Simulation summary

Crystal & Symmetry & Functional & Result \\
\hline
MgAgAu$_{2}$ & I4/mmm & PBEsol with spin–orbit coupling & electron phonon coupling lambda 0.26; three lowest branches share of lambda 47 %; superconducting temperature 0.00 K; superconducting temperature anisotropic 0.00 K; Sommerfeld coefficient with phonon enhancement 3.5 mJ/(K² mol of formula units); states of both spins at Fermi level 0.30 per eV per atom \\
WN & Pm-3m & PBEsol with spin–orbit coupling & electron phonon coupling lambda 0.53; three lowest branches share of lambda 27 %; superconducting temperature 2.2 K; superconducting temperature anisotropic 2.7 K; superconducting temperature by McMillan's formula 2.5 K; superconducting temperature by Allen and Dynes formula 2.6 K \\